{"compound": "Zr4VCN4", "space_group": "No. 8", "system": "Sn on the Zr site (Sn_{Zr}) (site 4 of 4), sublattice concentration 1/12", "method": "PBEsol", "ΔE_sub [eV]": 6.3}
{"compound": "NiCu2Al(11-20) surface", "space_group": "No. 160", "system": "3.9 Å slab", "method": "LDA", "remark": "doubtful: it includes the strain energy of another functional's geometry", "specific surface energy [J/m^2]": 2.3}
{"compound": "phi-AgIn2", "space_group": "I4/mcm", "method": "r²SCAN", "remark": "doubtful: the k-mesh, or the interpolation on it, may be too coarse", "cell parameter a [Å]": 6.828, "unit-cell edge length c [Å]": 5.786, "expt.": "a = 6.869, c = 5.604 Å (tetragonal)"}
{"compound": "CrB-type ScGa(100) surface", "system": "15.8 Å slab", "method": "LDA", "remark": "doubtful: it includes the strain energy of another functional's geometry", "specific surface energy [J/m^2]": 1.7}
{"compound": "AgHg2AlTe4", "space_group": "No. 121", "system": "Au on the Hg site (Au_{Hg}), sublattice concentration 1/8", "method": "HSE06", "remark": "doubtful", "total spin moment per cell [μB]": 1}
{"compound": "HfZrAs2S2", "space_group": "No. 44", "method": "MACE-MPA-0 (machine-learned potential)", "bulk modulus B_0 [GPa]": 96}
{"compound": "Li4Ca3Si2N6", "space_group": "No. 12", "system": "neutral native N interstitial (N_{i}), 30-atom cell, μ_i = μ_i(pure element)", "method": "GAM", "remark": "doubtful: it includes the strain energy of another functional's geometry", "E_form [eV]": 2.5}
{"compound": "La3YO6", "space_group": "No. 148", "system": "Ti on the Y site (Ti_{Y}) (site 1 of 2), sublattice concentration 1/4", "method": "SCAN+rVV10", "total spin moment per cell [μB]": 1, "max. atomic spin moment m_s [μB]": 0.747}
{"compound": "Sc4Ir3Ag", "space_group": "R-3m", "method": "PBEsol", "bulk modulus B_0 [GPa]": 155}
{"compound": "BaTiBi3(10-10) surface", "space_group": "No. 194", "system": "19.5 Å slab", "method": "BEEF-vdW", "remark": "doubtful: it includes the strain energy of another functional's geometry", "specific surface energy [J/m^2]": 0.3}
{"compound": "Pt3NiAl5(11-20) surface", "space_group": "No. 156", "system": "6.2 Å slab", "method": "r²SCAN", "E_vac − E_F [eV]": 4.6}
{"compound": "Cs2AgCl7", "space_group": "No. 139", "method": "r2SCAN+D4", "remark": "doubtful", "directional harmonic mean hole mass ⟨1/m_h*⟩⁻¹ [m_e]": 0.981}